First-principles data

amorphous SiO2 with a surface OH density of 4.1 nm⁻², band of the torsion of OH bonded to Si (mixed with the motion of the slab's own bonds; skeletal bend at Si bonded to four O; the higher in wavenumber of 2 such; one mode per cell) at the reacting site after the step O-H* + SiMe3(OEt) → O-SiMe2(OEt)* + CH4, cell covering 1.5 square nanometres by r²SCAN+rVV10 (remark: one small patch, and a learned potential made the glass; the product may have lower forms; less sure, as it couples to atoms that were held) => share of the named motion in the band 47 %
amorphous InGaZnO4 with a surface OH density of 6.9 nm⁻², band of the skeletal bend at C bonded to three C and N (mixed with the rock of CH3 bonded to C; the highest in wavenumber of 3 such; one mode per cell) at the reacting site before the step O-H* + O-SiH2(NHtBu)* → (O)2SiH2* + tBuNH2 (earlier: SiH2(NHtBu)2 binds at O-H and loses NHtBu as tBuNH2), cell covering 1.2 square nanometres by r²SCAN+rVV10 (remark: one small patch, and a learned potential made the glass) => share of the named motion in the band 38 %
clean Si(001)-2×1, band of the rock of GeH2 bonded to Ge (mixed with the wag of H bonded to Ge and Si; rock of GeH2 bonded to two Ge; one mode per cell) at the reacting site after the step Ge2H6(g) → Ge2H5* + H* (at the two atoms of one dimer (bare Ge and bare Ge)), 2.4 nm² cell by r²SCAN+rVV10 (remark: the product may have lower forms) => share of the named motion in the band 33 %